* H2O adsorbed on bare GaN(10-10), coverage 1.01 per nm², reacted: split into OH (on Ga) and H (on N), 1 O-H bond opened: r2SCAN+rVV10 dispersion component of the adsorption energy from the nonlocal correlation functional -0.10 eV
* trisilylamine adsorbed on bare Ta(110), coverage 0.81 per nm², reacted: split into Si3NH3 (on Ta) and 6 × H (on Ta), 6 Si-H bonds opened: r2SCAN+rVV10 dispersion component of the adsorption energy from the nonlocal correlation functional -0.79 eV
* B2H6 on the clean Ti-terminated TiN(111) surface, coverage 1.08 per nm², reacted: split into 2 × BH2 (on Ti) and 2 × H (on Ti), 4 B-H bonds opened: r2SCAN+rVV10 (remark: may include a change of the slab's magnetic state; the slab's magnetism is unchecked; the slab's magnetism is probably much exaggerated) dispersion component of the adsorption energy from the nonlocal correlation functional -0.33 eV
* GeH4 adsorbate on the clean (111) surface of iridium, coverage 0.98 per nm², reacted: split into GeH (on Ir) and 3 × H (on Ir), 3 Ge-H bonds opened: r2SCAN+rVV10 dispersion component of the adsorption energy from the nonlocal correlation functional -0.38 eV
* Br2 adsorbed on bare W(110), coverage 0.88 per nm², reacted: split into 2 × Br (on W), 1 Br-Br bond opened: r2SCAN+rVV10 dispersion component of the adsorption energy from the nonlocal correlation functional -0.44 eV
* SiH4 adsorbate on the clean (111) surface of platinum, coverage 0.94 per nm², reacted: split into SiH (on Pt) and 3 × H (on Pt), 3 Si-H bonds opened: r2SCAN+rVV10 dispersion component of the adsorption energy from the nonlocal correlation functional -0.31 eV
* SiF2/anatase-TiO2(101), clean surface, non-dissociative adsorption, θ = 0.86 nm⁻²: r2SCAN+rVV10 (remark: the gap nearly closes, so it's sensitive to the cell and method) dispersion component of the adsorption energy from the nonlocal correlation functional -0.24 eV, ΔZPE of adsorption 0.12 eV, maximum adsorbate vibrational wavenumber (harmonic approximation) 958 cm^-1
* GeCl4/RuAl(110), clean surface, coverage 1.00 per nm², reacted: split into GeCl (on Ru) and 3 × Cl (on Al and Ru), 3 Ge-Cl bonds opened: r2SCAN+rVV10 dispersion component of the adsorption energy from the nonlocal correlation functional -0.67 eV
* SiH2Cl2 adsorbate on the clean (111) surface of palladium, coverage 0.95 per nm², reacted: split into SiCl2 (on Pd) and 2 × H (on Pd), 2 Si-H bonds opened: r2SCAN+rVV10 dispersion component of the adsorption energy from the nonlocal correlation functional -0.47 eV
* F2 adsorbed on bare C54-TiSi2(001), coverage 0.64 per nm², reacted: split into 2 × F (on Ti), 1 F-F bond opened: r2SCAN+rVV10 (remark: the thin slab distorts; the surface is metastable, as it has a lower form) dispersion component of the adsorption energy from the nonlocal correlation functional -0.09 eV
* HfCp(NMe2)3 adsorbed on bare rutile SnO2(110), non-dissociative adsorption, θ = 0.78 nm⁻²: r2SCAN+rVV10 (remark: partly dissociated, with a bond stretched by over 18%; electrons probably enter the slab's conduction band, so it's sensitive to the cell and method; a lower structure may have been missed; at best metastable, as a reacted form is lower in r2SCAN+rVV10) dispersion component of the adsorption energy from the nonlocal correlation functional -1.12 eV
* HCl adsorbed on hydroxylated monoclinic ZrO2(-111), with 4.5 bridging OH per nm², coverage 0.75 per nm², reacted: split into Cl (on Zr) and H (on O), 1 Cl-H bond opened: r2SCAN+rVV10 dispersion component of the adsorption energy from the nonlocal correlation functional -0.14 eV